First-principles data

gaseous Ni(MeCp)F, name: fluoro(methylcyclopentadienyl)nickel by PBE0-D3(BJ)//ωB97X-D3(BJ) (remark: not checked against measurements; the double hybrid and the other functionals disagree) → vertical electron affinity (VEA) 0.83 eV, adiabatic electron affinity EA_ad 1.07 eV, vertical electron detachment energy of the anion 1.69 eV
gaseous GaMeI2, name: diiodo(methyl)gallium by PBE0-D3(BJ)//ωB97X-D3(BJ) (remark: not checked against measurements; probably a little low, as the bonds to iodine come out too short) → vertical electron affinity (VEA) 0.15 eV, vertical electron detachment energy of the anion 2.40 eV
gaseous IrMe, name: methyliridium by B2GP-PLYP-D3(BJ)//ωB97X-D3(BJ) (remark: not checked against measurements; spin-contaminated) → vertical electron affinity (VEA) 0.98 eV, adiabatic electron affinity EA_ad 1.03 eV, vertical electron detachment energy of the anion 1.03 eV
gaseous LaCl2I, name: dichloroiodolanthanum by B2GP-PLYP-D3(BJ)//ωB97X-D3(BJ) (remark: not checked against measurements; probably a little low, as the bonds to iodine come out too short) → vertical electron affinity (VEA) 1.48 eV, vertical electron detachment energy of the anion 1.69 eV
gaseous ZrI3, name: zirconium triiodide by B2GP-PLYP-D3(BJ)//ωB97X-D3(BJ) (remark: not checked against measurements; probably a little low, as the bonds to iodine come out too short) → vertical electron affinity (VEA) 1.33 eV
gaseous Si(SiH3)Cl, name: chloro(silyl)silicon by r²SCAN-D4//ωB97X-D3(BJ) (remark: not checked against measurements) → vertical electron affinity (VEA) 1.64 eV, adiabatic electron affinity EA_ad 1.87 eV, vertical electron detachment energy of the anion 2.03 eV
gaseous WSF3, name: trifluorosulfidotungsten by ωB97M-V//ωB97X-D3(BJ) (remark: not checked against measurements; spin-contaminated) → vertical electron affinity (VEA) 1.65 eV
gaseous OsBr4, name: osmium tetrabromide by B2GP-PLYP-D3(BJ)//ωB97X-D3(BJ) (remark: not checked against measurements; a ground state's spin is unsure; spin-contaminated) → vertical electron affinity (VEA) 2.33 eV
gaseous CuI2, name: copper diiodide by PBE0-D3(BJ)//ωB97X-D3(BJ) (remark: not checked against measurements; the double hybrid and the other functionals disagree; probably a little low, as the bonds to iodine come out too short) → vertical electron affinity (VEA) 3.79 eV, vertical electron detachment energy of the anion 3.88 eV
gaseous CoF2Cl, name: chlorodifluorocobalt by B2GP-PLYP-D3(BJ)//ωB97X-D3(BJ) (remark: not checked against measurements; an electronic state is unsure) → vertical electron affinity (VEA) 3.80 eV
gaseous IrCl(OH), name: chloro(hydroxo)iridium by B2GP-PLYP-D3(BJ)//ωB97X-D3(BJ) (remark: not checked against measurements) → vertical electron affinity (VEA) 2.34 eV, adiabatic electron affinity EA_ad 2.53 eV, vertical electron detachment energy of the anion 2.68 eV
gaseous IrO3, name: iridium trioxide by ωB97M-V//ωB97X-D3(BJ) (remark: not checked against measurements) → vertical electron affinity (VEA) 3.12 eV, adiabatic electron affinity EA_ad 3.33 eV
gaseous TaI, name: tantalum monoiodide by PBE0-D3(BJ)//ωB97X-D3(BJ) (remark: not checked against measurements; includes a large, rough spin-orbit shift; a ground state's spin is unsure; not a one-electron transition, so may not be a spectrum's first strong band; probably a little low, as the bonds to iodine come out too short) → vertical electron affinity (VEA) 1.47 eV
gaseous SiS, name: silicon monosulfide by r²SCAN-D4//ωB97X-D3(BJ) (remark: not checked against measurements) → vertical electron affinity (VEA) 0.52 eV, adiabatic electron affinity EA_ad 0.69 eV, vertical electron detachment energy of the anion 0.75 eV
gaseous RuF2Cl, name: chlorodifluororuthenium by B2GP-PLYP-D3(BJ)//ωB97X-D3(BJ) (remark: not checked against measurements; spin-contaminated) → vertical electron affinity (VEA) 2.68 eV
gaseous TaBr, name: tantalum monobromide by ωB97M-V//ωB97X-D3(BJ) (remark: not checked against measurements; a ground state's spin is unsure; not a one-electron transition, so may not be a spectrum's first strong band) → vertical electron affinity (VEA) 1.12 eV
gaseous Ta(NEt2), name: (diethylamido)tantalum by PBE0-D3(BJ)//ωB97X-D3(BJ) (remark: not checked against measurements) → vertical electron affinity (VEA) 0.21 eV, adiabatic electron affinity EA_ad 0.28 eV, vertical electron detachment energy of the anion 0.36 eV
gaseous WO2H, name: hydridodioxotungsten by ωB97M-V//ωB97X-D3(BJ) (remark: not checked against measurements; spin-contaminated) → vertical electron affinity (VEA) 1.89 eV
gaseous CrOBr2, name: dibromooxochromium by ωB97M-V//ωB97X-D3(BJ) (remark: not checked against measurements) → vertical electron affinity (VEA) 2.75 eV, adiabatic electron affinity EA_ad 3.19 eV
gaseous TiCl2I, name: dichloroiodotitanium by B2GP-PLYP-D3(BJ)//ωB97X-D3(BJ) (remark: not checked against measurements; probably a little low, as the bonds to iodine come out too short) → vertical electron affinity (VEA) 1.76 eV, vertical electron detachment energy of the anion 2.54 eV
gaseous ZrOI, name: iodooxozirconium by B2GP-PLYP-D3(BJ)//ωB97X-D3(BJ) (remark: not checked against measurements; probably a little low, as the bonds to iodine come out too short) → vertical electron affinity (VEA) 1.41 eV, vertical electron detachment energy of the anion 1.55 eV
gaseous YI2(OH), name: hydroxodiiodoyttrium by r²SCAN-D4//ωB97X-D3(BJ) (remark: not checked against measurements; probably a little low, as the bonds to iodine come out too short) → vertical electron affinity (VEA) 1.22 eV, vertical electron detachment energy of the anion 1.42 eV
gaseous NiCpH, name: (cyclopentadienyl)hydridonickel by ωB97M-V//ωB97X-D3(BJ) (remark: not checked against measurements; the double hybrid and the other functionals disagree) → vertical electron affinity (VEA) 1.05 eV, adiabatic electron affinity EA_ad 1.29 eV
gaseous RuCl2(NH2), name: amidodichlororuthenium by B2GP-PLYP-D3(BJ)//ωB97X-D3(BJ) (remark: not checked against measurements) → vertical electron affinity (VEA) 1.66 eV, adiabatic electron affinity EA_ad 2.44 eV, vertical electron detachment energy of the anion 2.85 eV